Simulation summary

Ni2SmP2 (Fmmm, orthorhombic), ε_biax = +3% in the (001) plane, all other strains zero; DFT-PBEsol; average distance from each atom to its closest neighbor 2.449 Å; min. Ni–1NN distance 2.295 Å; longest Ni bond length in the first coordination shell 2.295 Å
orthorhombic Pd<sub>2</sub>TaHf<sub>3</sub>Sb<sub>6</sub> (Fmm2); DFT-r2SCAN; formation energy -0.4 eV/atom
tetragonal CuTiMg<sub>2</sub> (I4/mmm), using the Mg<sub>2</sub>ZrCu cell parameters; DFT (LDA); calculated energy band gap 0.0 eV
trigonal Na<sub>6</sub>OTe<sub>2</sub> (P-3m1); DFT-r2SCAN (remark: doubtful); hole eff. mass (directional harmonic avg.) 1.069 m_e